First-principles data

LiZnSnSbO6 (Pnn2), (100) surface
functional: band alignment in G0W0 (on r2SCAN's bands)
remark: a learned potential puts a cut that couldn't be used 0.35 J/m² lower
ionization energy (G0W0): 9.46 eV
G0W0 electron affinity of the most stable surface: 5.03 eV

PtTe4Zn (P2/m)
functional: r2SCAN+D4
volume per atom: 25.2 A^3/atom

(100) Ag2Pt7U surface (C2/m)
functional: RPBE
DFT (RPBE) adsorption energy for H*: -0.25 eV
DFT (RPBE) adsorption energy for S*: -0.96 eV
RPBE adsorption energy difference E_ads(H) − E_ads(S): 0.71 eV

Hf3N4 (Pnma)
functional: r2SCAN
elastic shear modulus: 127 GPa
elastic modulus: 317 GPa

NaCu2ScSi2Se6 (C2)
functional: r2SCAN+rVV10
volume per atom: 23.7 A^3/atom

V3RuSi8 (P4/mmm)
functional: LDA
ΔHf: -0.55 eV per atom

FO2V (Cc)
functional: HSE06
theoretical direct band gap: 3.03 eV

NdAgS2 (R-3m), (0001) surface
functional: r2SCAN+rVV10
surface energy σ: 0.44 J/m2

InNaSe6SnTe (C2)
functional: r2SCAN+rVV10
volume per atom: 27.7 A^3/atom

As2FeMo (P21/m), no spin
functional: r2SCAN
ΔHf: -0.07 eV per atom

Mo2Al3Si (P3112)
functional: r2SCAN
volume per atom: 14.6 A^3/atom

SrIn2S4 (Cccm)
functional: HSE06
theoretical direct band gap: 3.30 eV

LiRuSbZn (F-43m)
functional: r2SCAN+rVV10
ΔHf: -0.18 eV per atom

Ba5O2Sb2 (P4/mmm)
functional: r2SCAN
optical dielectric constant calculated with r2SCAN: 7.43

Fe2Co (P-3m1), (10-13) surface
functional: r2SCAN
work function φ: 4.51 eV

HfNi2Zr2 (P4/mbm)
functional: r2SCAN
volume per atom: 17.5 A^3/atom

Ba2Br2H5KNa2 (I4/mmm)
functional: HSE06
theoretical energy gap: 4.32 eV

Ni4P2Sm (Pnnm)
functional: LDA
remark: 4f moments left out
magnetic moment: 0.00 Bohr magnetons per atom

L21 AlPd2Sc
functional: r2SCAN
crystallographic density Dx: 7.41 g/cm3
E_compound − E_competing phases: -34 meV per atom
cohesive energy (E_coh): 4.92 eV per atom
electronic DOS g(EF): 0.46 per eV per atom

O3Ti2 (Fddd)
functional: r2SCAN+U
magnetic moment: 0.00 Bohr magnetons per atom

Ga9Sb7Se9 (P3)
functional: HSE06
theoretical energy gap: 1.26 eV

BiCuS2 (C2/m)
functional: r2SCAN+D4
elastic shear modulus: 22 GPa
elastic modulus: 57 GPa

RhAuSn4 (P4/mmm)
functional: r2SCAN
volume per atom: 23.1 A^3/atom

AlLaN2 (P3121)
functional: r2SCAN
B0: 150 GPa